- rutile magnesium fluoride, yttrium-on-magnesium substitution: HSE06 (remark: further charges may be stable) emission width at 300 K (hole capture at charge 0) 0.76 eV
- hexagonal sodium peroxide(10-11) slab (P-62m), top layer a half-occupied layer of Na, then Na and O: r2SCAN surface energy 0.72 J/m²
- zircon-type ZrSiO4, silicon monovacancy: PBE0 (remark: v_Si(0) can rearrange into a lower defect; the host may rearrange around v_Si(0); the host may rearrange around v_Si(-1); v_Si can rearrange into a lower defect) transition level above valence band (0/-1) 2.66 eV
- half-Heusler NbRuSb (F-43m), hydrogen interstitial, growth conditions giving the lowest defect formation energy: r2SCAN with HSE06 band edges formation energy with Fermi level in mid gap 1.19 eV
- orthorhombic CaV4O10(100) slab (Aem2), top layer a half-occupied layer of O, then VO: r2SCAN surface energy 0.55 J/m²
- triclinic C14H12CdN8S2 (P-1): HSE06 calculated layer band gap 2.95 eV
- 2H-molybdenum diselenide (P6_3/mmc), antisite molybdenum on the selenium sublattice: r2SCAN+rVV10 with HSE06 band edges (remark: The perfect crystal gains by a distortion that a defect or a carrier set off in another calculation, so it is probably unstable at 0 K, and these numbers are for the undistorted form) zero phonon line (hole capture at charge -1) 0.93 eV, relaxation energy (hole capture at charge -1) 0.07 eV, emission peak if radiative (hole capture at charge -1) 0.86 eV, emission width at 300 K (hole capture at charge -1) 0.14 eV
- tetragonal Ba8HfTi7O24(100) slab (I4mm), top layer Ba8O8, then HfTi7O16, from the bulk band edges: r2SCAN electron affinity 0.80 eV
- V3O5 (P2/c): r2SCAN+U nearest neighbours (V–O) 1.73 Å
- Y6CrGe2S14 (P1), (011) surface, ending in S over S and Y, from the bulk band edges: r2SCAN ionization potential 4.38 eV
- hollandite-type AgMn4O8(100) slab, top layer a half-occupied layer of Ag, then O: r2SCAN outer atoms move out from slab middle (Ag) -0.67 Å
- trigonal Ag2InAlO4 (P-3m1), oxygen monovacancy, 2d position, fractional coordinates 1/3, 2/3, 0.09: DD-RSH-CAM (remark: further charges may be stable) transition level above valence band (+2/+1) 0.83 eV, transition level below conduction band (+2/+1) 1.93 eV, transition level above valence band (+1/0) 1.38 eV, transition level below conduction band (+1/0) 1.38 eV